RPBE + dilute-defect thermodynamics run on hafnium disilicide in Cmcm, #63, Hf_i center (remark: not checked against measurements) finished: low-T effective defect formation energy, E_f^eff, for the on-stoichiometry crystal = 5.99 eV
rev-vdW-DF2//r2SCAN+rVV10 run on bare Cu(111), reaction Hf(NMe2)4 → Hf(NMe2)3* + NMe2* (Hf(NMe2)4 = tetrakis(dimethylamido)hafnium) at a full inhibitor layer of diethyl sulfide (bound by Et2S → C4H9S* + ½ H2; 2.7 per nm²), less one molecule per cell,, 1.48 nm² cell (remark: not checked against measurements; the inhibitors move aside, over an unknown barrier) finished: E(adsorbed products) − E(separated reactants) = 0.24 eV
HSE06-D3(BJ)//r2SCAN+rVV10 run on amorphous Ta2O5 with 4.7 OH/nm², reaction O-H* + MoO2Cl2 → O-MoO2Cl* + HCl at a full inhibitor layer of butanethiol (bound by BuSH + OH* → C4H9S* + H2O; 3.1 per nm²), 1.27 nm² cell (remark: not checked against measurements; one patch of a glass that a learned potential made; the slab has a lower form) finished: apparent barrier (transition state vs. separated reactants) = -0.10 eV, activation barrier from the adsorbed state = 1.04 eV, ΔE‡ shift of the TS level by the inhibitor (inhibited − uninhibited, best site on each) = 1.27 eV, E(adsorbed products) − E(separated reactants) = -0.56 eV, reaction energy from the separated reactants to the separated products = -0.26 eV
r2SCAN+rVV10 run on a Ge dangling bond (backed by two Si and one Ge) near the interface of SiO2 on relaxed Si0.25Ge0.75(001), 1.4 Å into the Si0.25Ge0.75 from interface 1, total charge 0, reaction: Ge• + H2O → Ge-OH + H (remark: one path at one site in one model; the released atom ends up bonded, not free; not checked against measurements) finished: ETS − EIS = 1.46 eV, reverse activation energy = 0.95 eV, ΔE_rxn = 0.50 eV
RPBE + Boltzmann transport with electron-phonon scattering run on B2 RuHf in Pm-3m, #221 (remark: the same calculation in r2SCAN missed its lab check on Hall coefficients for a constant mean free path) finished: ordinary low-field Hall coefficient RH at 295 K (negative for electrons) = 14.7 ×10⁻¹⁰ m³/C, lattice-scattering-limited Hall mobility at 295 K = 240 cm² V⁻¹ s⁻¹
DD-PBE0 run on oxygen vacancy in amorphous In–Ga–Zn–O (In:Ga:Zn = 2:1:1), Fermi level at the conduction band minimum, against ½O2 (remark: a learned potential made the glass; not checked against measurements; some of its traps are shallow in r2SCAN, and may ionise in a larger cell) finished: site-to-site variation (standard deviation) of ΔHf for the defect with charge 0 = 0.40 eV
transition-state theory on optB88-vdW//r2SCAN+rVV10 run on (110)-oriented W with a (2×1) superstructure of O in threefold hollows (one O per two surface W atoms), reaction Hf(NMe2)4 → Hf(NMe2)3* + NMe2* (Hf(NMe2)4 = tetrakis(dimethylamido)hafnium), 1.13 nm² cell, gas at 10 Pa (remark: r2SCAN+rVV10 missed its lab check on sticking probabilities; no saddle was found; the adsorbed molecule has a nearly broken bond; the product can fall back, so it assumes a further step that takes 1 s) finished: log10 of net reaction events per site per second at 150 °C, disregarding competing reactions = 4.1, log10 of net reaction events per site per second at 250 °C, disregarding competing reactions = 4.1, log10 of net reaction events per site per second at 350 °C, disregarding competing reactions = 1.7, log10 of net reaction events per site per second at 450 °C, disregarding competing reactions = -1.3
r2SCAN meta-GGA run on amorphous In-Ga-Zn oxide (In:Ga:Zn = 2:3:1), O atom (bonded to 2 In and 2 Ga at 1.85 to 2.31 Å), defect-free, quenched sample 1 (remark: such values missed their lab check; a learned potential made the glass) finished: ¹⁷O QCC (C_Q) = -2.40 MHz, ηQ = 0.30